DFT results

With BEEF-vdW, we obtain for Pd<sub>8</sub>Pt (001) (I4/mmm) (film 3.9 angstroms in thickness) a DOS within ~0.2 eV of E<sub>F</sub> of 2.083 states/eV per atom.
With r²SCAN, we obtain for Sc6In2N (Fm-3m) a DOS within ~0.2 eV of E<sub>F</sub> of 0.976 states/eV per atom.
With MGGAC, we obtain for Pd2B (Pnnm) a DOS within ~0.2 eV of E<sub>F</sub> of 0.265 states/eV per atom.
Calculations on Al<sub>2</sub>PtSrSi (100) (I4mm) (film 12.6 angstroms in thickness) with HSE yield a DOS within ~0.2 eV of E<sub>F</sub> of 0.296 states/eV per atom.